DFT results

GFN1-xTB (tight binding) gives 2H-NbSe₂ an electronic density of states near the Fermi level (within about 0.2 eV) of 1.513 states/eV per atom. PBEsol gives RhCo₂ (Fd-3m, cubic) an electronic density of states near the Fermi level (within about 0.2 eV) of 1.210 states/eV per atom, a spin polarization near the Fermi level of -78.61 %, a Hill-averaged shear modulus GH of 98.32 GPa, an E_VRH of 260.6 GPa, an elastic stiffness coefficient c11 of 364.8 GPa and an elastic stiffness coefficient c12 of 189.8 GPa. r²SCAN+D3(BJ) predicts that EuOBr (P4/nmm, tetragonal) (uniaxial strain ε = +1.6% along [001]) has an electronic density of states near the Fermi level (within about 0.2 eV) of 0.446 states/eV per atom, a spin polarization near the Fermi level of 99.96 %, a maximum site-projected spin moment of 5.934 Bohr magnetons, a strain energy of 0.097 meV atom⁻¹ and a uniaxial stress (tension positive) of 0.278 GPa. rev-vdW-DF2 gives ZrTeS₂ (Pm, monoclinic) (biaxially strained by +2% in the (001) plane) an electronic density of states near the Fermi level (within about 0.2 eV) of 0.180 states/eV per atom, a strain energy of 6.201 meV atom⁻¹ and an average in-plane stress (tensile positive) of 1.812 GPa. r2SCAN gives YbSb₂O₄I (P4/mmm, tetragonal) (remark: doubtful: two programs disagree under PBEsol) an electronic density of states near the Fermi level (within about 0.2 eV) of 0.309 states/eV per atom. Measurements on unstrained Fe3Al (D03, Fm-3m) find an ordered moment of 1.46 μB (for Fe, 298 K, A site, neutron diffraction). HSEsol predicts that Fe₃Al (Fm-3m, cubic) (uniaxial strain ε = -0.75% along [110]) has an electronic density of states near the Fermi level (within about 0.2 eV) of 0.510 states/eV per atom, a spin polarization near the Fermi level of -53.51 % and a maximum site-projected spin moment of 2.881 Bohr magnetons. r2SCAN gives V₆Cu₃Ag (Amm2, orthorhombic) (biaxially strained by -2% in the (100) plane) an electronic density of states near the Fermi level (within about 0.2 eV) of 0.732 states/eV per atom, a strain energy of 11.54 meV atom⁻¹ and an average in-plane stress (tensile positive) of -7.330 GPa. vdW-DF-cx predicts that Sc₂CoGaGe (C2/m, monoclinic) (uniaxial strain ε = -3% along [100]) has an electronic density of states near the Fermi level (within about 0.2 eV) of 0.657 states/eV per atom. HSE06 predicts that Au₂Pb₃ (P6₃/mmc, hexagonal) (biaxially strained by +1% in the (0001) plane) has an electronic density of states near the Fermi level (within about 0.2 eV) of 0.455 states/eV per atom, a strain energy of 0.701 meV atom⁻¹ and an average in-plane stress (tensile positive) of 0.307 GPa. PBEsol predicts that Pt₄Zr₄CN (C2/m, monoclinic) (in the unit cell of Hf₄Zr₄CN) has an electronic density of states near the Fermi level (within about 0.2 eV) of 0.829 states/eV per atom. LDA predicts that RbRuO₃ (R-3m, rhombohedral) has an electronic density of states near the Fermi level (within about 0.2 eV) of 0.472 states/eV per atom. LDA+SOC gives Cu₅AuSn₂ (Amm2, orthorhombic) (biaxially strained by -2.25% in the (001) plane) an electronic density of states near the Fermi level (within about 0.2 eV) of 0.260 states/eV per atom. v2-sregTM gives Cu2FeGaSe4 (I-42m) an electronic density of states near the Fermi level (within about 0.2 eV) of 0.519 states/eV per atom, a spin polarization near the Fermi level of 7.49 % and a maximum site-projected spin moment of 3.150 Bohr magnetons. HISS predicts that Au7Pt (I4/mmm) has an electronic density of states near the Fermi level (within about 0.2 eV) of 0.276 states/eV per atom. HLE17 gives FeIr₃Ga₂ (P4/mmm, tetragonal) an electronic density of states near the Fermi level (within about 0.2 eV) of 0.360 states/eV per atom, a spin polarization near the Fermi level of -53.37 % and a maximum site-projected spin moment of 3.235 Bohr magnetons. LDA gives Mg₅NiIn (P4/mmm, tetragonal) an electronic density of states near the Fermi level (within about 0.2 eV) of 0.398 states/eV per atom. WC predicts that AuSn₂Bi (R-3m, rhombohedral) has an electronic density of states near the Fermi level (within about 0.2 eV) of 0.488 states/eV per atom and an average electron speed at the Fermi level of 8.889 10⁵ m/s. PBEsol gives Zr4HfSiN2 (P-6m2) an electronic density of states near the Fermi level (within about 0.2 eV) of 0.576 states/eV per atom. PBEsol gives Cu2In3Sb2 (C2/m) an electronic density of states near the Fermi level (within about 0.2 eV) of 0.375 states/eV per atom. r2SCAN gives Co₃AuNi₄ (Cm, monoclinic) an electronic density of states near the Fermi level (within about 0.2 eV) of 0.905 states/eV per atom, a spin polarization near the Fermi level of -70.00 % and a maximum site-projected spin moment of 2.025 Bohr magnetons. N12-SX gives ZrPt₆Ag (P4/mmm, tetragonal) an electronic density of states near the Fermi level (within about 0.2 eV) of 0.603 states/eV per atom. r2SCAN gives Sc5Ag4In (P4/mmm) an electronic density of states near the Fermi level (within about 0.2 eV) of 0.719 states/eV per atom. HSE06 gives Ti₃NP (I4/mcm, tetragonal) an electronic density of states near the Fermi level (within about 0.2 eV) of 0.230 states/eV per atom. rMS-RPBEl predicts that ScVCu4Ga2 (P4/mmm) (remark: not the ground state) has an electronic density of states near the Fermi level (within about 0.2 eV) of 0.392 states/eV per atom, a spin polarization near the Fermi level of -0.86 % and a maximum site-projected spin moment of 2.034 Bohr magnetons.